DFT results

SrCdAsF (P4/nmm) / SevenNet-l3i5 (machine-learned potential) / elastic modulus C44: 18.32 GPa
Zn5HgSe2Te4 (P3m1) / Stillinger-Weber (force field) / elastic modulus C44: 22.73 GPa / Poisson's ratio (Hill): 0.330 / v_L (polycrystal): 3.928 km/s / transverse sound velocity v_t of the polycrystalline aggregate: 1.979 km/s / Debye temperature derived from elastic moduli: 219.8 K